Simulation summary

Within SevenNet-l3i5 (machine-learned potential), Al₂CdSiO₆ (P6̄m2) (remark: doubtful: it relaxed to a cell whose proportions differ from the given one's by over 8%; without LO-TO splitting) is found to have a highest phonon wavenumber at q = 0 (without LO–TO splitting) of 960 cm^-1. Within PBE, an atomically thin sheet of platinum selenide (PtSe₂) (+1% biaxial strain in its plane) (remark: without LO-TO splitting) is found to have a highest phonon wavenumber at q = 0 (without LO–TO splitting) of 222 cm^-1.